TaMnNiRh5 (Pmmm) by PBEsol+SOC (remark: doubtful: it includes the strain energy of another functional's geometry) → ΔH_mix relative to TaMnRh6 (P4/mmm) and TaMnNi6 (P4/mmm) 7.084 meV/atom